DFT results

crystal & space group & system & theory & remark & surface energy [J/m2] \\
\hline
B2 USb & - & (1 1 0) face, 15.6 Å thick film & MACE-MPA-0 (machine-learned potential) & - & 0.74 \\
ZrIrAs & P-62m & (10-10) surface, 22.7 Å film & SCAN+rVV10 & doubtful: it includes the strain energy of another functional's geometry & 2.09 \\